The Sc-F pair (Sc(Si)–F(i)) in 4H-SiC (charge-state-specific ground-state geometry) was studied in hybrid DFT (HSE06) (remark: not checked against measurements), where its CTL (+1/0) referenced to the valence band edge, cell volume changed hydrostatically by -1.5% equals 0.486 eV, its CTL (+1/0) referenced to the valence band edge, cell volume changed hydrostatically by +1.5% equals 0.440 eV, its ε(+1/0) − E_VBM at -2% biaxial (001) strain equals 0.443 eV, its ε(+1/0) − E_VBM at +2% biaxial (001) strain equals 0.339 eV, its (+1/0) charge transition level above the VBM at -1% strain under uniaxial stress along [100], most favorable defect orientation equals 0.413 eV and its (+1/0) charge transition level above the VBM at +1% strain under uniaxial stress along [100], most favorable defect orientation equals 0.424 eV.

C on O's site next to Sc on Hf's site in HfZrO4 (Pc) (an ordered alloy, in its lowest form at each charge) was studied in hybrid DFT (HSE06) (remark: the pair may not be bound; its two charges lie on unlike sites or axes; not checked against measurements), where its CTL (-1/-3) referenced to the valence band edge, cell volume changed hydrostatically by -1.5% equals 3.529 eV, its CTL (-1/-3) referenced to the valence band edge, cell volume changed hydrostatically by +1.5% equals 3.447 eV, its ε(-1/-3) − E_VBM at -2% biaxial (001) strain equals 3.584 eV, its ε(-1/-3) − E_VBM at +2% biaxial (001) strain equals 3.430 eV, its CTL (-1/-3) referenced to the valence band edge at -1% strain, uniaxial loading along [100] equals 3.513 eV and its CTL (-1/-3) referenced to the valence band edge at +1% strain, uniaxial loading along [100] equals 3.458 eV.

Within hybrid DFT (HSE06), the C-Y pair (C(O)–Y(Hf)) in m-HfO2 (charge-state-specific ground-state geometry) (remark: the supercell may bias an open shell's anisotropy; not checked against measurements) is found to have a CTL (+3/+2) referenced to the valence band edge, cell volume changed hydrostatically by -1.5% of 2.568 eV, a CTL (+3/+2) referenced to the valence band edge, cell volume changed hydrostatically by +1.5% of 2.712 eV, an ε(+3/+2) − E_VBM at +2% biaxial (001) strain of 2.766 eV, a CTL (+3/+2) referenced to the valence band edge at -1% strain, uniaxial loading along [100] of 2.651 eV and a CTL (+3/+2) referenced to the valence band edge at +1% strain, uniaxial loading along [100] of 2.613 eV.